DFT results

Calculations on IrBa3O6 (C2/m) with HSE06 yield a mean distance from Ba to its 5 nearest neighbours of 2.672 Å.